crystal, space group, functional, mass per unit volume [g/cm³], energy above the lowest-energy combination of other phases [meV per atom], atomization energy per atom [eV/atom], experiment
AlPO4, P2_1, r²SCAN+rVV10, 2.31, 23, 5.97, "AlPO4 (berlinite (α-quartz type), P3121): density = 2.618 g/cm³ (298 K, X-ray diffraction)"